Simulation summary

ordered Ta$_{2.5}$Nb$_{2.5}$Mn (Pmm2), Pmm2 site ordering, fraction of unlike pairs = 41% by r2SCAN meta-GGA -> ρ$_{calc}$ 12.21 g/cc, mean nearest-neighbor separation 2.706 Å, unit-cell edge length a 3.220 Å, unit cell dimension b 4.626 Å, cell parameter along the c axis 13.51 Å
Pb$_{2}$Zn$_{2}$S$_{3}$Te (Amm2), lattice parameters set to Pb$_{2}$Cd$_{2}$S$_{3}$Te values by HSE06 hybrid DFT -> computed smallest direct gap 1.988 eV, hole effective mass (harmonic mean over directions) 0.792 m0
BaCoCu$_{2}$ (R$\bar{3}$m) by v2-sregTM -> net magnetization 0.35 Bohr magnetons per atom
Ca3NdPd4 (P4/mmm) by r2SCAN meta-GGA -> DOS within ~0.2 eV of E$_{F}$ 0.629 states/eV per atom, spin polarization near the Fermi level 51.65 %, largest atomic spin magnetic moment 2.878 μ_B